Computed values

Se replacing I (SeI) (1-fold site) in tellurium(IV) iodide (TeI4) (space group No. 2) (site fraction 1/24) was studied in rVV10, where its lattice constant a equals 7.066 Å, its cell length b equals 7.200 Å, its c equals 8.450 Å, its d_avg (doped site to nearest atom) equals 2.463 Å and its volume change per atom equals -1.857 %.
Within TM, W replacing Ti (WTi) in ZrTi4 (space group No. 12) (site fraction 1/24) is found to have a density of states N(E) averaged over approximately E_F ± 0.4 eV of 1.537 states/eV per atom.